Calculated properties

Within transition-state theory on r²SCAN+rVV10, the reaction O-H* + MoCp2H2 → O-MoH(C5H5)2* + H2 (MoCp2H2 = bis(cyclopentadienyl)dihydridomolybdenum) on OH-terminated amorphous SiO₂ (4.1 OH nm⁻²) (1.45 nm² surface unit cell, gas-phase pressure of 10 Pa) (remark: this method missed its lab check on sticking probabilities; a higher saddle may lie on the way; one patch of a glass that a learned potential made; the adsorbed and transition states count from slightly different forms of the surface; the reference surface relaxed to a lower form; the slab has a lower form; the surface rearranged as it relaxed) is found to have a log10 of the site-normalized net reaction rate in s⁻¹ at 150 °C, with competing channels neglected of -3.8, a log10 of the site-normalized net reaction rate in s⁻¹ at 250 °C, with competing channels neglected of -2.7, a log10 of the site-normalized net reaction rate in s⁻¹ at 350 °C, with competing channels neglected of -2.3 and a log10 of the site-normalized net reaction rate in s⁻¹ at 450 °C, with competing channels neglected of -2.0.
The reaction [C6H13S]* + HfCp(NMe2)3 → NMe2* + [C6H13S]Hf(C5H5)(NMe2)2 (HfCp(NMe2)3 = (cyclopentadienyl)tris(dimethylamido)hafnium) at a full inhibitor layer of hexanethiol (bound by HexSH → C6H13S* + ½ H2; 6.1 per nm²) on bare (111) face of copper (1.48 nm² surface unit cell, gas-phase pressure of 10 Pa) was studied in transition-state theory on optB88-vdW//r²SCAN+rVV10 (remark: not checked against measurements; a structure isn't fully relaxed; a surface atom is drawn up, over an unknown barrier; from a constrained structure, not a true saddle; the final products' energy is unknown; with estimated vibrations), where its log10 of the site-normalized net reaction rate in s⁻¹ at 150 °C, with competing channels neglected equals -31.7, its log10 of the site-normalized net reaction rate in s⁻¹ at 250 °C, with competing channels neglected equals -26.1 and its log10 of the site-normalized net reaction rate in s⁻¹ at 350 °C, with competing channels neglected equals -22.3.